First-principles data

| compound | symmetry | theory | total magnetic moment per atom [Bohr magnetons per atom] |
|---|---|---|---|
| AgNiO(AsO4) | P-1 | r2SCAN+U | 0.00 |